Calculated properties

We ran LC-ωPBE on a Si dangling bond back-bonded to two C and one O near the SiO2/3C-SiC(001) interface (0.8 Å into the 3C-SiC from interface 1, total charge 0, reaction: Si• + HF → Si-F + H) (remark: one path at one site in one model; the released atom ends up bonded, not free; not checked against measurements) and found that its initial-state energy relative to the isolated neutral dangling bond and gas-phase HF is -0.14 eV and its ΔETS vs. DB⁰ + HF(g) is 1.41 eV.
When a Si dangling bond (backed by two Si and one Ge) near the interface of SiO2 on Si0.75Ge0.25(110) strained to Si (0.8 Å into the Si0.75Ge0.25 from interface 2, total charge 0, reaction: Si• + HF → Si-F + H) is calculated with r²SCAN+rVV10 (remark: one path at one site in one model; the released atom ends up bonded, not free; not checked against measurements), the initial-state energy relative to the isolated neutral dangling bond and gas-phase HF is -0.26 eV, the ΔETS vs. DB⁰ + HF(g) is 1.07 eV and the energy of the final state with respect to the neutral dangling bond plus free HF is -0.22 eV.
We ran DFT-r2SCAN on an In dangling bond (backed by two As and one O) near the interface of HfO2 on In-terminated InAs(001) (0.3 Å into the InAs from interface 1, the upper cation-terminated (001) face of InAs against HfO2, total charge 0, reaction: among the atoms of In• + HF, a step that breaks As-In and F-H and forms As-H) (remark: one path at one site in one model; not checked against measurements) and found that its initial-state energy relative to the isolated neutral dangling bond and gas-phase HF is -0.18 eV and its energy of the final state with respect to the neutral dangling bond plus free HF is -0.58 eV.